Within r2SCAN + T-matrix and Boltzmann transport, a substitutional Bi impurity at the Si site in zincblende GeSi (ordered model, q = +1, n_def = 1×10²⁰ cm⁻³, without phonon-carrier scattering) (remark: this method missed its lab check on dopants that give free carriers; the real, disordered material conducts heat much less well) is found to have a reduction of the lattice thermal conductivity at 300 K of 70 % and an added thermal resistivity at 300 K of 18 m K/kW.
Within r2SCAN + T-matrix and Boltzmann transport, a substitutional vanadium impurity at the Si site in 4H-silicon carbide (P6₃mc) (4H polytype, quasi-cubic Si site, q = -1, spin moment 2 μB, defect density 1e20 cm⁻³, without phonon-carrier scattering, isotropic average) (remark: this method missed its lab check on dopants that give free carriers; the defect's scattering is probably a little low; leaves out scattering by the defect's spin or reorientation) is found to have a reduction of the lattice thermal conductivity at 300 K of 49 % and an added thermal resistivity at 300 K of 2.2 m K/kW.
Within r2SCAN + T-matrix and Boltzmann transport, B at a substitutional site in cubic carbon (Fd3̄m) (charge state -1, free-carrier scattering neglected, defect concentration 1 × 10²⁰ cm⁻³) (remark: this method missed its lab check on dopants that give free carriers) is found to have a reduction of the lattice thermal conductivity at 300 K of 12 % and an added thermal resistivity at 300 K of 0.058 m K/kW.
A substitutional O impurity at the N site in c-boron nitride (charge state +1, free-carrier scattering neglected, defect concentration 1 × 10²⁰ cm⁻³) was studied in PBEsol (partly with r2SCAN force constants) + T-matrix and Boltzmann transport (remark: the same calculation in r2SCAN missed its lab check on dopants that give free carriers; the defect's scattering is probably a little low), where its reduction of the lattice thermal conductivity at 300 K equals 18 % and its added thermal resistivity at 300 K equals 0.26 m K/kW.
Within PBEsol (partly with r2SCAN force constants) + T-matrix and Boltzmann transport, a Fe interstitial in gallium arsenide (defect conc. 1E20/cm³, zero charge, 2 unpaired e⁻) (remark: the same calculation in r2SCAN missed its lab check; leaves out scattering by the defect's spin or reorientation) is found to have a reduction of the lattice thermal conductivity at 300 K of 39 % and an added thermal resistivity at 300 K of 18 m K/kW.
Within r2SCAN + T-matrix and Boltzmann transport, a substitutional In impurity at the Al site in aluminum nitride (uncharged defects at 1E20/cm3, mean over crystal directions) (remark: this method missed its lab check) is found to have a reduction of the lattice thermal conductivity at 300 K of 60 % and an added thermal resistivity at 300 K of 4.3 m K/kW.
Within PBEsol (partly with r2SCAN force constants) + T-matrix and Boltzmann transport, Sb on Al's site in zinc-blende AlAs (F-43m) (charge +2, no free-carrier scattering, 1e20 defects/cm³) (remark: the same calculation in r2SCAN missed its lab check on dopants that give free carriers; the defect's scattering is probably a little low; from a small supercell, whose images affect the defect strongly) is found to have a reduction of the lattice thermal conductivity at 300 K of 58 % and an added thermal resistivity at 300 K of 20 m K/kW.
Mo on Si's site in diamond cubic Si (Fd-3m) (neutral, 2 unpaired electrons, 1e20 defects/cm³) was studied in r2SCAN + T-matrix and Boltzmann transport (remark: this method missed its lab check; leaves out scattering by the defect's spin or reorientation), where its reduction of the lattice thermal conductivity at 300 K equals 56 % and its added thermal resistivity at 300 K equals 7.8 m K/kW.
A substitutional Sn impurity at the As site in indium arsenide (charge state -1, free-carrier scattering neglected, defect concentration 1 × 10²⁰ cm⁻³) was studied in PBEsol (partly with r2SCAN force constants) + T-matrix and Boltzmann transport (remark: the same calculation in r2SCAN missed its lab check on dopants that give free carriers; the defect's scattering is probably a little low; the host's gap nearly or wholly closes in this functional), where its reduction of the lattice thermal conductivity at 300 K equals 30 % and its added thermal resistivity at 300 K equals 21 m K/kW.
Within r2SCAN + T-matrix and Boltzmann transport, a substitutional Pd impurity at the In site in bixbyite indium oxide (Ia3̄) (In(S₆) site, q = +1, without phonon-carrier scattering, n_def = 1e20 cm⁻³) (remark: this method missed its lab check on dopants that give free carriers; the defect's scattering is probably a little low) is found to have a reduction of the lattice thermal conductivity at 300 K of 5.1 % and an added thermal resistivity at 300 K of 4.0 m K/kW.
A Li interstitial in α-alumina (charge state +1, free-carrier scattering neglected, defect concentration 1 × 10²⁰ cm⁻³, directionally averaged) was studied in HSE06 (partly with r2SCAN force constants) + T-matrix and Boltzmann transport (remark: the same calculation in r2SCAN missed its lab check on dopants that give free carriers; the defect's scattering is probably a little low), where its reduction of the lattice thermal conductivity at 300 K equals 7.6 % and its added thermal resistivity at 300 K equals 2.2 m K/kW.
Within PBEsol (partly with r2SCAN force constants) + T-matrix and Boltzmann transport, a substitutional Mg impurity at the In site in rhombohedral indium gallium zinc oxide (R3m) (ordered cell, q = +1, no phonon-electron scattering, n_def = 1e20 cm⁻³, isotropic average) (remark: the same calculation in r2SCAN missed its lab check on dopants that give free carriers; the defect's scattering is probably a little low; the real, disordered material conducts heat much less well; probably a little high, from the phonon mesh) is found to have a reduction of the lattice thermal conductivity at 300 K of 26 % and an added thermal resistivity at 300 K of 15 m K/kW.
Within PBEsol (partly with r2SCAN force constants) + T-matrix and Boltzmann transport, a substitutional Pt impurity at the Si site in β-silicon nitride (P6₃/m) (off-centre Pt configuration, q = -4, n_def = 1 × 10^20 cm^-3, phonon–electron scattering omitted, directional avg.) (remark: the same calculation in r2SCAN missed its lab check on dopants that give free carriers; the defect's scattering is probably a little low; this method makes the pure crystal's conductivity far too high; a defect's relative effect may be much too large) is found to have a reduction of the lattice thermal conductivity at 300 K of 77 %.
Within HSE06 (partly with r2SCAN force constants) + T-matrix and Boltzmann transport, a substitutional Cr impurity at the Be site in wurtzite beryllium oxide (orientation-averaged, defect charge -1, spin moment 5 μB, concentration 1·10²⁰ cm⁻³, neglecting scattering by free electrons and holes) (remark: the same calculation in r2SCAN missed its lab check on dopants that give free carriers; the defect's scattering is probably a little low; leaves out scattering by the defect's spin or reorientation) is found to have a reduction of the lattice thermal conductivity at 300 K of 59 % and an added thermal resistivity at 300 K of 3.7 m K/kW.
Within HSE06 (partly with r2SCAN force constants) + T-matrix and Boltzmann transport, a substitutional I impurity at the P site in indium phosphide (charge state +2, free-carrier scattering neglected, defect concentration 1 × 10²⁰ cm⁻³) (remark: the same calculation in r2SCAN missed its lab check on dopants that give free carriers; the defect's scattering is probably a little low) is found to have a reduction of the lattice thermal conductivity at 300 K of 72 % and an added thermal resistivity at 300 K of 36 m K/kW.
Fe on Hf's site in monoclinic HfO2 (P21/c) (charge -1, 5 unpaired electrons, no free-carrier scattering, 1e20 defects/cm³, averaged over directions) was studied in HSE06 (partly with r2SCAN force constants) + T-matrix and Boltzmann transport (remark: the same calculation in r2SCAN missed its lab check on dopants that give free carriers; the defect's scattering is probably a little low; leaves out scattering by the defect's spin or reorientation; the host's anharmonic force constants fit less well than usual), where its reduction of the lattice thermal conductivity at 300 K equals 12 % and its added thermal resistivity at 300 K equals 11 m K/kW.
A substitutional As impurity at the B site in zincblende boron phosphide (charge state +1, 1 unpaired electron, free-carrier scattering neglected, defect concentration 1 × 10²⁰ cm⁻³) was studied in PBEsol (partly with r2SCAN force constants) + T-matrix and Boltzmann transport (remark: the same calculation in r2SCAN missed its lab check on dopants that give free carriers; leaves out scattering by the defect's spin or reorientation; from a small supercell, whose images affect the defect strongly), where its reduction of the lattice thermal conductivity at 300 K equals 69 % and its added thermal resistivity at 300 K equals 4.5 m K/kW.
Within HSE06 (partly with r2SCAN force constants) + T-matrix and Boltzmann transport, a substitutional Ta impurity at the Al site in zincblende aluminum phosphide (defect conc. 1E20/cm³, zero charge, 2 unpaired e⁻) (remark: the same calculation in r2SCAN missed its lab check; leaves out scattering by the defect's spin or reorientation) is found to have a reduction of the lattice thermal conductivity at 300 K of 63 % and an added thermal resistivity at 300 K of 16 m K/kW.
Within HSE06 (partly with r2SCAN force constants) + T-matrix and Boltzmann transport, a substitutional Fe impurity at the Ga site in corundum-type gallium oxide (charge state 0, 5 unpaired spins, defect concentration 1e20 cm⁻³, isotropic average) (remark: the same calculation in r2SCAN missed its lab check; leaves out scattering by the defect's spin or reorientation) is found to have a reduction of the lattice thermal conductivity at 300 K of 0.49 % and an added thermal resistivity at 300 K of 0.34 m K/kW.
A substitutional Ti impurity at the Ga site in gallium nitride (charge state +1, free-carrier scattering neglected, defect concentration 1 × 10²⁰ cm⁻³, directionally averaged) was studied in HSE06 (partly with r2SCAN force constants) + T-matrix and Boltzmann transport (remark: the same calculation in r2SCAN missed its lab check on dopants that give free carriers; the defect's scattering is probably a little low; from a small supercell, whose images affect the defect strongly), where its reduction of the lattice thermal conductivity at 300 K equals 23 % and its added thermal resistivity at 300 K equals 1.3 m K/kW.
Within r2SCAN + T-matrix and Boltzmann transport, a substitutional Ti impurity at the Sn site in rutile tin dioxide (P4₂/mnm) (uncharged defects at 1E20/cm3, mean over crystal directions) (remark: this method missed its lab check) is found to have a reduction of the lattice thermal conductivity at 300 K of 10 % and an added thermal resistivity at 300 K of 2.4 m K/kW.